First-principles data

Task: estimate the PET-MAD (a learned potential) result for O2 on a clean Zn monolayer on Os(0001) under -4.5% strain.
Answer: O2 dissociation barrier 0.00 eV and O2 dissociative adsorption energy -5.75 eV

Q: What does BEEF-vdW (Quantum ESPRESSO) give for O2 on a monolayer of Re on Os(0001) at -4.25% strain, with oxygen at 3/4 ML?
A: The O2 dissociation barrier is 0.53 eV and the O2 dissociative adsorption energy is -4.87 eV.

Task: estimate the PET-MAD (a learned potential) result for O2 on bare Pd_ML/Pt(111).
Answer: O2 dissociation barrier 0.00 eV and O2 dissociative adsorption energy -4.54 eV

Task: estimate the PET-MAD (a learned potential) result for O2 on a monolayer of Cu on Ru(0001) at -4% strain, bare.
Answer: O2 dissociation barrier 0.00 eV and O2 dissociative adsorption energy -4.90 eV

Q: What does the mean of r2SCAN and BEEF-vdW give for O2 on +2%-strained W(110) at an oxygen coverage of 1/4 ML?
A: The O2 dissociation barrier is 0.00 eV, the O2 dissociative adsorption energy is -7.94 eV and the work function before O2 arrives is 4.83 eV.

Task: estimate the the mean of r2SCAN and BEEF-vdW result for O2 interacting with a clean Rh(111) slab.
Answer: O2 dissociation barrier 0.00 eV, O2 dissociative adsorption energy -3.86 eV and work function before O2 arrives 5.24 eV

Q: What does the mean of r2SCAN and BEEF-vdW give for O2 on Al(111), with oxygen at 3/4 ML?
A: The O2 dissociation barrier is 0.00 eV, the O2 dissociative adsorption energy is -10.4 eV and the work function before O2 arrives is 4.62 eV.

Task: estimate the PET-MAD (a learned potential) result for O2 on a Re monolayer on Ir(111) under -3% strain with 3/4 ML of preadsorbed O.
Answer: O2 dissociation barrier 0.00 eV and O2 dissociative adsorption energy -6.95 eV

Task: estimate the BEEF-vdW (VASP) result for O2 on Ir(111), with oxygen at 3/4 ML.
Answer: O2 dissociation barrier 0.97 eV, O2 dissociative adsorption energy -0.0658 eV and work function before O2 arrives 6.74 eV

Q: What does PET-MAD (a learned potential) give for O2 on +2%-strained Pt(111) at an oxygen coverage of 3/4 ML?
A: The O2 dissociation barrier is 0.00 eV and the O2 dissociative adsorption energy is -1.20 eV.

Task: estimate the PET-MAD (a learned potential) result for O2 on 1 ML Os/Pd(111) at an oxygen coverage of 3/4 ML.
Answer: O2 dissociation barrier 0.00 eV and O2 dissociative adsorption energy -4.81 eV

Q: What does HSE06 (our DFT code) give for O2 on Re(0001), with oxygen at 3/8 ML, away from the pair?
A: The O2 dissociation barrier is 0.03 eV, the O2 dissociative adsorption energy is -7.11 eV and the work function before O2 arrives is 5.47 eV.

Task: estimate the PET-MAD (a learned potential) result for O2 on a one-atom-thick Zn overlayer on Ru(0001) with 3/8 ML of O adatoms at sites away from the pair.
Answer: O2 dissociation barrier 0.00 eV and O2 dissociative adsorption energy -6.00 eV

Task: estimate the PET-MAD (a learned potential) result for O2 on the Ru(0001) surface strained by -3%, with 3/8 monolayer of preadsorbed oxygen placed apart from the pair.
Answer: O2 dissociation barrier 0.00 eV and O2 dissociative adsorption energy -5.81 eV